HSE06 run on N_O in a-InGaZnO4, threefold O site in the pristine host, with Ga at 1.82 Å and In at 2.10 and 2.11 Å (remark: a learned potential made the glass; not checked against measurements, and a related check on crystals missed; a single hole may be bound too weakly; one site in one model) finished: U_eff = 1.17 eV
HISS run on Si vacancy near the interface of SiO2 on the (0001) and (000-1) faces of 4H-SiC, within the 4H-SiC layer, 1.3 Å from its C-polar (000-1) face adjoining SiO2 at interface 2, site bonded to 4 C (remark: one site in one model; the defect moves or rebonds away from this site; the same calculation in HSE06 missed its lab check) finished: effective electron correlation energy, U_eff, of the defect in charge state +1 = 1.75 eV, effective electron correlation energy, U_eff, of the defect in charge state 0 = -0.29 eV, effective electron correlation energy, U_eff, of the defect in charge state -1 = 1.17 eV